First-principles data

When SnAu₄SiSb₂ in Imma, #74 is calculated with r²SCAN, the volume is 21.7 Å3/atom. When the (101̄0) face of AlCu₂IrSc₄ in R3̄m, #166 (film thickness 4.0 Å) is calculated with HSE, the D(E) averaged from about 0.2 eV below to about 0.2 eV above EF is 0.709 states/eV per atom. When sodium substituting for germanium (NaGe) in half-Heusler PtTiGe in F4̄3m, #216 (1-in-8 replacement) is calculated with HSE (remark: doubtful: it includes the strain energy of another functional's geometry), the ΔE_sub is 4.38 eV. We ran SG4 on a two-dimensional crystal of InGeTe₃ in P3̄1m, #162 (1 ML) (remark: doubtful: it includes the strain energy of another functional's geometry) and found that its E_f is -0.13 eV per atom.